Simulation summary

| Formula | Space group | System | Functional | Result |
|---|---|---|---|---|
| ScInAl2O6 | P-3m1 | at 6 GPa | GW (G₀W₀@PBE) | theoretical band gap 5.0 eV |
| rhombohedral ZrHfCN | R3m, #160 | under biaxial strain of -2.4% in the (0001) plane, other dimensions fixed | GGA-PBEsol | density of states within about 0.2 eV of the Fermi level 0.236 states/eV per atom; mean Fermi velocity 8.664 10⁵ m/s; energy relative to the unstrained cell 29.50 meV/atom; mean in-plane stress, positive in tension -17.05 GPa |
| monoclinic Ge2Si | C2/m, #12 | - | AM05 | volume 22 Å³/atom |
| monoclinic ordered PdSe1.5S0.5 | P2_1, #4 | (001) biaxial strain, ε = -1.5% | rev-vdW-DF2 | lattice constant a 5.797 Å; lattice constant b 5.701 Å; lattice constant c 7.566 Å; density 6.399 g/cm³; mean distance to the nearest neighbour 2.363 Å; shortest distance from Se to its first shell of neighbours 2.273 Å |